Computed values

Compound & Symmetry & Theory & Result \\
\hline
lanthanum cobalt silicide (LaCo$_{4}$Si$_{4}$) & I4/m, tetragonal & DFT-r2SCAN & DOS at E$_{F}$ 0.28 per eV per atom \\
thallium uranium vanadium oxide (TlUV$_{2}$O$_{8}$) & P$\bar{3}$m1, trigonal & r2SCAN+U & E$_{VBM}$ − E$_{VBM}$(opposite spin) 1.04 eV; opposite-spin CBM relative to the overall CBM 0.27 eV \\
KPuO(AsO$_{4}$) & C2/c, monoclinic & DFT-r2SCAN & electron effective mass along the c axis 1.5 m_e \\
AlB2-type TaB2 & P6/mmm & DFT-r2SCAN & average Ta Bader charge 1.53 e; average B Bader charge -0.76 e \\